DFT results

With MGGAC, we obtain for IrCr2SbO8 (Cmmm) (remark: doubtful) a density of electronic states g(E) within roughly 0.4 eV on either side of the Fermi level of 0.186 states/eV per atom, a spin polarization P close to the Fermi level of 91.96 % and a largest atomic spin magnetic moment of 2.686 μB.
With PBEsol, we obtain for intermetallic Rh$_{6}$CoNiAl$_{8}$ (I4/mmm, #139) (under biaxial strain of -1.5% in the (001) plane) a density of electronic states g(E) within roughly 0.4 eV on either side of the Fermi level of 0.369 states/eV per atom, a strain energy of 6.065 meV per atom and an avg. in-plane stress (+ = tension) of -4.423 GPa.
With PBEsol, we obtain for intermetallic NbCu$_{2}$CoAl$_{2}$ (Pmma, #51) a density of electronic states g(E) within roughly 0.4 eV on either side of the Fermi level of 0.569 states/eV per atom.
Calculations on Ir3CuAl4 (I4/mmm) (I4/mmm order with 50% unlike pairs) with HSE06 yield a density of electronic states g(E) within roughly 0.4 eV on either side of the Fermi level of 0.198 states/eV per atom.
With WC, we obtain for Ta8Ru3In (P4/mmm) a density of electronic states g(E) within roughly 0.4 eV on either side of the Fermi level of 0.869 states/eV per atom.
Calculations on WN (P63mc) (+0.8% biaxial strain in the (0001) plane) with SCAN yield a density of electronic states g(E) within roughly 0.4 eV on either side of the Fermi level of 0.352 states/eV per atom.
Calculations on chromium hafnium zirconium sulfide (Cr$_{2}$HfZr$_{2}$S$_{8}$) (C2/m, #12) with LDA yield a density of electronic states g(E) within roughly 0.4 eV on either side of the Fermi level of 0.409 states/eV per atom, a spin polarization P close to the Fermi level of 5.37 % and a largest atomic spin magnetic moment of 2.535 μB.
Calculations on InSnBi (P-43m) with LDA (remark: doubtful) yield a density of electronic states g(E) within roughly 0.4 eV on either side of the Fermi level of 0.571 states/eV per atom.
With rVV10, we obtain for titanium niobium tin sulfide (Ti$_{2}$NbSnS$_{8}$) (P2/m, #10) a density of electronic states g(E) within roughly 0.4 eV on either side of the Fermi level of 0.348 states/eV per atom.
Calculations on SrCa$_{3}$Ir$_{2}$Ag$_{2}$N$_{2}$ (Pmma, #51) with r2SCAN yield a density of electronic states g(E) within roughly 0.4 eV on either side of the Fermi level of 0.367 states/eV per atom and an energy relative to the Fmmm ordering of -5.678 meV per atom.
With r2SCAN, we obtain for Ge$_{5}$Se$_{7}$ (C2/m, #12) (uniaxial [100] strain of +3%) a density of electronic states g(E) within roughly 0.4 eV on either side of the Fermi level of 0.259 states/eV per atom, a strain energy of 2.488 meV per atom and a uniaxial stress (tension positive) of 1.107 GPa.
With PBEsol, we obtain for intermetallic IrCo$_{6}$Ti$_{5}$ (Cmmm, #65) (constrained to the IrCo$_{6}$Ni$_{5}$ lattice) a density of electronic states g(E) within roughly 0.4 eV on either side of the Fermi level of 1.069 states/eV per atom.
With PBEsol, we obtain for calcium magnesium hafnium carbide (CaMg$_{2}$Hf$_{9}$C$_{3}$) (P$\bar{3}$m1, #164) a density of electronic states g(E) within roughly 0.4 eV on either side of the Fermi level of 0.681 states/eV per atom.
With r2SCAN, we obtain for lead tantalum zirconium oxide (Pb$_{3}$TaZr$_{2}$O$_{9}$) (P$\bar{3}$m1, #164) a density of electronic states g(E) within roughly 0.4 eV on either side of the Fermi level of 0.320 states/eV per atom.
With PBEsol, we obtain for TaWS5 (C2/c) a density of electronic states g(E) within roughly 0.4 eV on either side of the Fermi level of 0.541 states/eV per atom.
With r2SCAN+rVV10, we obtain for GeIn$_{4}$STe$_{6}$ (P$\bar{3}$m1, #164) (-3% biaxial strain in (0001), no Poisson relaxation) a density of electronic states g(E) within roughly 0.4 eV on either side of the Fermi level of 0.280 states/eV per atom, a strain energy of 19.04 meV per atom and an avg. in-plane stress (+ = tension) of -3.493 GPa.